- BaCaZnAg [Amm2]: GGA-PBEsol density of states within about 0.2 eV of the Fermi level 0.714 states/eV per atom, mean Fermi velocity 4.070 10⁵ m/s, shear modulus (Hill average) 11.07 GPa, Young's modulus (Hill average) 29.20 GPa, Drude plasma energy (mean over directions) 3.578 eV, resistivity times mean free path, ρλ (mean over directions) 19.46 10⁻¹⁶ Ω m²
- RuSn2 [I4/mcm], +0.8% biaxial strain in the (100) plane: optB88-vdW density of states within about 0.2 eV of the Fermi level 0.647 states/eV per atom